Simulation summary

Task: estimate the SCAN+rVV10 result for Y2Ag2ZrTiS8 (C2/m).
Answer: formation energy -1.64 eV/atom